First-principles data

## Sr3Sc2O6 (I4/mmm, no. 139)
MS-B86bl results
electron effective mass: 1.32 electron masses

## TiRh7 (Fm-3m, no. 225), (001) biaxial strain, ε = +3%
DFT-PBEsol results
lowest optical phonon at the zone centre (negative if imaginary): 99.70 cm⁻¹

## AlSb (P63/mmc), +2% biaxial strain in the (0001) plane, other dimensions held
DFT (LDA) results
remark: doubtful
energy relative to the unstrained cell: 7.522 meV/atom

## Mg4GeSe5 (I4/m), +0.5% biaxial strain in the (001) plane
DFT (r2SCAN) results
remark: without LO-TO splitting
highest zone-center phonon: 227 cm⁻¹